DFT results

Calculations on B on Zn's site in zinc-blende ZnSe (space group F-43m) (charge +1, no free-carrier scattering, 1e20 defects/cm³) with HSE06 (partly with r²SCAN force constants) + T-matrix and Boltzmann transport (remark: the same calculation in r2SCAN missed its lab check on dopants that give free carriers; the defect's scattering is probably a little low) yield an average phonon-defect scattering rate at 0.5 THz of 0.037 ns⁻¹, an average phonon-defect scattering rate at 1 THz of 0.86 ns⁻¹, an average phonon-defect scattering rate at 1.5 THz of 7.8 ns⁻¹, an average phonon-defect scattering rate at 2 THz of 33 ns⁻¹ and an average phonon-defect scattering rate at 3 THz of 76 ns⁻¹.
With PBEsol (partly with r²SCAN force constants) + T-matrix and Boltzmann transport, we obtain for a vacancy on B's site in cubic BN (-3 charge state, 1 × 10²⁰ defects per cm³, excluding phonon scattering by free carriers) (remark: the same calculation in r2SCAN missed its lab check on dopants that give free carriers; the defect's scattering is probably a little low; a lower structure may have been missed; this charge state may not be the stable one) an average phonon-defect scattering rate at 3 THz of 0.16 ns⁻¹, an average phonon-defect scattering rate at 4 THz of 0.52 ns⁻¹, an average phonon-defect scattering rate at 6 THz of 2.7 ns⁻¹, an average phonon-defect scattering rate at 8 THz of 9.3 ns⁻¹, an average phonon-defect scattering rate at 12 THz of 71 ns⁻¹ and an average phonon-defect scattering rate at 16 THz of 150 ns⁻¹.
With HSE06 (partly with r²SCAN force constants) + T-matrix and Boltzmann transport, we obtain for a N substitutional (N(Si)) in diamond cubic Si (+1 charge state, 1 × 10²⁰ defects per cm³, excluding phonon scattering by free carriers) (remark: the same calculation in r2SCAN missed its lab check on dopants that give free carriers) an average phonon-defect scattering rate at 1 THz of 0.016 ns⁻¹, an average phonon-defect scattering rate at 1.5 THz of 0.091 ns⁻¹, an average phonon-defect scattering rate at 2 THz of 0.34 ns⁻¹, an average phonon-defect scattering rate at 3 THz of 3.6 ns⁻¹, an average phonon-defect scattering rate at 4 THz of 32 ns⁻¹ and an average phonon-defect scattering rate at 6 THz of 83 ns⁻¹.
With HSE06 (partly with r²SCAN force constants) + T-matrix and Boltzmann transport, we obtain for H on N's site in wurtzite AlN (space group P63mc) (charge +2, no free-carrier scattering, 1e20 defects/cm³) (remark: the same calculation in r2SCAN missed its lab check on dopants that give free carriers; the defect's scattering is probably a little low) an average phonon-defect scattering rate at 2 THz of 0.50 ns⁻¹, an average phonon-defect scattering rate at 3 THz of 3.7 ns⁻¹, an average phonon-defect scattering rate at 4 THz of 85 ns⁻¹, an average phonon-defect scattering rate at 6 THz of 160 ns⁻¹, an average phonon-defect scattering rate at 8 THz of 130 ns⁻¹ and an average phonon-defect scattering rate at 12 THz of 120 ns⁻¹.